First-principles data

reaction Ru(Me-amd)2(CO)2* → Ru(Me-amd)(CO)2* + Me-amd* on Ru(0001), Me-amd: N,N'-dimethylacetamidinate by rev-vdW-DF2 (remark: DFT didn't follow the whole path) => TS Ru···N distance (bond cleavage) 2.71 Å, transition-state net Bader charge of the adsorbate -0.79 e, ZPVE correction to the forward barrier height -0.01 eV